First-principles data

When an O atom (bonded to 2 In and 1 Ga at 1.86 to 2.19 Å) in amorphous-phase InGaZnO4 (quenched sample no. 7, free of defects) is calculated with HSE06 on r²SCAN geometries (remark: such values missed their lab check; a learned potential made the glass), the C_Q(¹⁷O) is 4.96 MHz.